DFT results

- La$_3$Co$_2$B$_2$N$_3$(110) surface (space group #139), a half-occupied layer of Co termination above La$_3$B$_2$N$_3$: r²SCAN mean in-plane tensile surface stress 2.2 N/m
- tantalum dioxide (space group #88), neutral O vacancy, at (0.1, 0.4, 0.01), Wyckoff 16f, μ_O at the O-rich limit: r²SCAN defect formation energy (no ionic relaxation) 6.84 eV, total magnetic moment change ΔM 0.0 Bohr magnetons
- rubidium copper oxide RbCuO$_2$ (space group #63), (010) surface plane, Rb termination above 2 O: r²SCAN Δz of surface Rb (positive away from the slab center) -0.16 Å
- K2PbNi(NO2)6 (space group Fm-3), (110) surface, ending in O over 2 O, 2 N, O and 2 O, from the bulk band edges: r2SCAN+U valence band maximum below the vacuum level 6.8 eV
- manganese indium carbide Mn$_3$InC (space group #221), (111) surface plane, a half-occupied layer of C termination above Mn$_3$In: r²SCAN Δz of surface C (positive away from the slab center) -0.30 Å
- lead hexafluorozirconate(110) surface (space group #67), 2 F termination above F: r²SCAN mean in-plane tensile surface stress 1.1 N/m
- yttrium zinc oxide Y$_2$ZnO$_4$ (space group #12), H interstitial, at the chemical potential limit most favorable to the defect: r2SCAN with HSE06 band edges E$_f$(q = +1, E$_F$ = E$_{VBM}$) -1.79 eV, E$_f$(q = -1, E$_F$ = E$_{VBM}$) 3.68 eV
- barium hafnium ruthenium oxide Ba$_4$HfRu$_3$O$_{12}$ (space group #166), (10$\bar{1}$1) surface plane, a half-occupied layer of Hf termination above Ba: r²SCAN Δz of surface Hf (positive away from the slab center) -0.21 Å
- lithium tetrachlorogallate(001) surface (space group #14), 2 Cl termination above Li, from the bulk band edges: HSE electron affinity (EA) 2.8 eV
- Ba$_3$Si$_4$P$_6$ (space group #11), Se dopant on a P site, 2e site (0.1, 0.25, 0.41): r2SCAN with HSE06 band edges (+/0) donor level above the valence band 1.07 eV, donor ionization energy (+/0) 0.01 eV
- Sr3Nb4O12 (space group Im-3), (110) surface, ending in half a plane of O over 2 O and Sr2Nb2O2 and, on the other side, ending in half a plane of O over O: r²SCAN γ$_{avg}$ 1.51 J m-2, average of the principal surface stresses (mean of both faces, tension positive) 0.3 N/m
- cesium tin sulfide CsSnS$_3$ (space group #2), neutral Cs vacancy, Cs-rich limit: r2SCAN+rVV10 defect formation energy (no ionic relaxation) 4.55 eV, total magnetic moment change ΔM 1 Bohr magnetons
- intermetallic VAuAl(101) surface (space group #129), Al termination above V: r²SCAN mean in-plane tensile surface stress 1.6 N/m
- La$_6$MnGe$_2$S$_{14}$ (space group #143), neutral Ge vacancy, Wyckoff position 1b at (1/3, 2/3, 0.58), in the Ge-rich limit: r²SCAN defect formation energy (no ionic relaxation) 6.00 eV, total magnetic moment change ΔM 0.0 Bohr magnetons
- intermetallic ScRuGa(101) surface (space group #74), a half-occupied layer of Ga termination above Sc: r²SCAN Δz of surface Ga (positive away from the slab center) -0.05 Å
- Cu$_2$GaBS$_4$ (space group #82), self-trapped electron: r²SCAN energy level below the conduction band minimum 0.56 eV, distortion energy E$_{dist}$ 0.56 eV